Y2Cu2O2TeSe (P4mm, no. 99) by r2SCAN => highest infrared-active longitudinal optical mode frequency 563 cm^-1